Calculated properties

## ScNiP [No. 216]
r2SCAN with independent particles and r2SCAN's gap, where absorption reaches 1 per μm results
remark: by direct transitions alone, 0.73 eV above the indirect gap
threshold energy hν for an absorption coefficient of 1 per micron: 1.42 eV

## RbSb(BF₄)F₃ [No. 198], gap: HSE06, wavelength: 193, thickness: 500
r2SCAN with independent particles and HSE06's gap, where absorption reaches 1 per μm results
remark: by direct transitions alone, 0.06 eV above the indirect gap
threshold energy hν for an absorption coefficient of 1 per micron: 7.55 eV

## K₂TeI₂Cl₄ [No. 87]
an independent-particle absorption spectrum (r2SCAN, shifted to HSE06's gap) results
remark: by direct transitions alone, 0.26 eV above the indirect gap
threshold energy hν for an absorption coefficient of 1 per micron: 2.85 eV

## Li₄Cd₃ZnP₄ [No. 121], gap: HSE06, wavelength: 1550, thickness: 500
r2SCAN with independent particles and HSE06's gap, where absorption reaches 1 per μm results
threshold energy hν for an absorption coefficient of 1 per micron: 1.68 eV

## Lu₂C₃Cl₂ [No. 139]
r2SCAN+D4 with independent particles and r2SCAN+D4's gap, where absorption reaches 1 per μm results
remark: by direct transitions alone, 0.86 eV above the indirect gap
threshold energy hν for an absorption coefficient of 1 per micron: 1.05 eV

## CaSb2Br2 [R-3m]
r2SCAN with independent particles and rev-vdW-DF2's gap, where absorption reaches 1 per μm results
threshold energy hν for an absorption coefficient of 1 per micron: 1.50 eV

## NaSr4B3N6 [Im-3m], gap: HSE06, wavelength: 589, thickness: 500
r2SCAN with independent particles and HSE06's gap, where absorption reaches 1 per μm results
remark: by direct transitions alone, 1.38 eV above the indirect gap
threshold energy hν for an absorption coefficient of 1 per micron: 4.49 eV

## MgAl2Se4 [R-3m]
r2SCAN+rVV10 with independent particles and HSE06's gap, where absorption reaches 1 per μm results
remark: 1.08 eV above the gap
threshold energy hν for an absorption coefficient of 1 per micron: 3.17 eV

## Rb₂TeI₂Cl₄ [No. 2], gap: HSE06, wavelength: 589, thickness: 500
r2SCAN+rVV10 with independent particles and HSE06's gap, where absorption reaches 1 per μm results
remark: by direct transitions alone, 0.39 eV above the indirect gap
threshold energy hν for an absorption coefficient of 1 per micron: 2.88 eV

## Rb₂NiCl₆ [No. 139]
r2SCAN+rVV10 with independent particles and r2SCAN+rVV10's gap, where absorption reaches 1 per μm results
remark: by direct transitions alone, 0.08 eV above the indirect gap
threshold energy hν for an absorption coefficient of 1 per micron: 0.40 eV

## TcSO₆F [No. 14]
r2SCAN+rVV10 with independent particles and HSE06's gap, where absorption reaches 1 per μm results
remark: by direct transitions alone, 0.05 eV above the indirect gap
threshold energy hν for an absorption coefficient of 1 per micron: 4.43 eV

## BaSn2Te2S [Imm2], gap: HSE06, wavelength: 589, thickness: 500
r2SCAN with independent particles and HSE06's gap, where absorption reaches 1 per μm results
threshold energy hν for an absorption coefficient of 1 per micron: 0.76 eV

## LiInSe₂ [No. 166]
r2SCAN+rVV10 with independent particles and r2SCAN+rVV10's gap, where absorption reaches 1 per μm results
remark: by direct transitions alone, 1.02 eV above the indirect gap
threshold energy hν for an absorption coefficient of 1 per micron: 2.27 eV

## NaInTe2 [I4/mcm]
r2SCAN+rVV10 with independent particles and r2SCAN+rVV10's gap, where absorption reaches 1 per μm results
remark: by direct transitions alone, 0.99 eV above the indirect gap
threshold energy hν for an absorption coefficient of 1 per micron: 1.94 eV

## NaTi2(AsO4)3 [R-3c]
r2SCAN with independent particles and HSE06's gap, where absorption reaches 1 per μm results
remark: 0.38 eV above the gap
threshold energy hν for an absorption coefficient of 1 per micron: 4.70 eV

## CsTl(NO3)2 [Pmm2], gap: HSE06, wavelength: 589, thickness: 500
r2SCAN with independent particles and HSE06's gap, where absorption reaches 1 per μm results
remark: by direct transitions alone, 0.86 eV above the indirect gap
threshold energy hν for an absorption coefficient of 1 per micron: 5.70 eV

## RbNbSeS2 [Cc]
an independent-particle absorption spectrum (r2SCAN+rVV10, shifted to HSE06's gap) results
threshold energy hν for an absorption coefficient of 1 per micron: 1.45 eV
electronic contribution to the relative permittivity at the independent-particle level: 7.88
polarization anisotropy of the absorption onset: 0.41 eV
computed absorption onset relative to the band gap: 0.69 eV

## claudetite II (As₂O₃) [No. 14]
r2SCAN with independent particles and G0W0's gap, where absorption reaches 1 per μm results
remark: by direct transitions alone, 0.19 eV above the indirect gap
threshold energy hν for an absorption coefficient of 1 per micron: 6.41 eV

## CsK₂Cu₃As₂ [No. 166], gap: own, wavelength: 589, thickness: 500
r2SCAN+rVV10 with independent particles and r2SCAN+rVV10's gap, where absorption reaches 1 per μm results
threshold energy hν for an absorption coefficient of 1 per micron: 1.26 eV

## KScTe₂ [No. 166], gap: own, wavelength: 589, thickness: 500
r2SCAN+rVV10 with independent particles and r2SCAN+rVV10's gap, where absorption reaches 1 per μm results
remark: by direct transitions alone, 0.53 eV above the indirect gap
threshold energy hν for an absorption coefficient of 1 per micron: 1.61 eV

## Nb₂S₂IBr [No. 44]
an independent-particle absorption spectrum (r2SCAN+rVV10, shifted to HSE06's gap) results
threshold energy hν for an absorption coefficient of 1 per micron: 0.92 eV
electronic contribution to the relative permittivity at the independent-particle level: 9.19
polarization anisotropy of the absorption onset: 0.44 eV
computed absorption onset relative to the band gap: 0.00 eV

## Hf₂TaO₂N₃ [No. 63]
r2SCAN with independent particles and HSE06's gap, where absorption reaches 1 per μm results
threshold energy hν for an absorption coefficient of 1 per micron: 3.05 eV

## Ca₂ZnWN₄ [No. 82]
r2SCAN with independent particles and HSE06's gap, where absorption reaches 1 per μm results
remark: by direct transitions alone, 0.32 eV above the indirect gap
threshold energy hν for an absorption coefficient of 1 per micron: 4.24 eV

## AgBa2PF2 [P63/mmc]
an independent-particle absorption spectrum (r2SCAN, shifted to HSE06's gap) results
threshold energy hν for an absorption coefficient of 1 per micron: 1.90 eV
electronic contribution to the relative permittivity at the independent-particle level: 5.81
polarization anisotropy of the absorption onset: 1.37 eV
computed absorption onset relative to the band gap: 0.27 eV

## Sn₃O₄ [No. 56]
r2SCAN with independent particles and HSE06's gap, where absorption reaches 1 per μm results
remark: 0.63 eV above the gap
threshold energy hν for an absorption coefficient of 1 per micron: 3.36 eV

## As₈O₁₁ [No. 1]
r2SCAN with independent particles and G0W0's gap, where absorption reaches 1 per μm results
threshold energy hν for an absorption coefficient of 1 per micron: 4.17 eV

## Cs₂P₃ [No. 69]
r2SCAN+rVV10 with independent particles and r2SCAN+rVV10's gap, where absorption reaches 1 per μm results
threshold energy hν for an absorption coefficient of 1 per micron: 1.41 eV

## Ba₂CaUO₆ [No. 225]
an independent-particle absorption spectrum (r2SCAN, shifted to HSE06's gap) results
threshold energy hν for an absorption coefficient of 1 per micron: 4.92 eV
electronic contribution to the relative permittivity at the independent-particle level: 3.77
constringence: 37.4
polarization anisotropy of the absorption onset: 0.00 eV
computed absorption onset relative to the band gap: 0.77 eV

## LiZnN [No. 216]
r2SCAN with independent particles and rev-vdW-DF2's gap, where absorption reaches 1 per μm results
threshold energy hν for an absorption coefficient of 1 per micron: 0.70 eV

## Cs2As3 [Fmmm]
r2SCAN+rVV10 with independent particles and HSE06's gap, where absorption reaches 1 per μm results
remark: by direct transitions alone, 0.41 eV above the indirect gap
threshold energy hν for an absorption coefficient of 1 per micron: 1.32 eV

## RbAuS [No. 63], gap: HSE06, wavelength: 589, thickness: 500
r2SCAN+rVV10 with independent particles and HSE06's gap, where absorption reaches 1 per μm results
remark: by direct transitions alone, 0.55 eV above the indirect gap
threshold energy hν for an absorption coefficient of 1 per micron: 3.42 eV

## Na₂MgZnP₂ [No. 72]
r2SCAN+rVV10 with independent particles and r2SCAN+rVV10's gap, where absorption reaches 1 per μm results
remark: by direct transitions alone, 0.20 eV above the indirect gap
threshold energy hν for an absorption coefficient of 1 per micron: 2.05 eV